rev-vdW-DF2 run on B adatom on Al/Sc-terminated Al3Sc(111) (remark: the surface itself rearranges; an adsorbed atom has sunk below the surface) finished: shortest bond from adsorbate B to surface Al = 2.12 Å, shortest bond from adsorbate B to surface Sc = 2.64 Å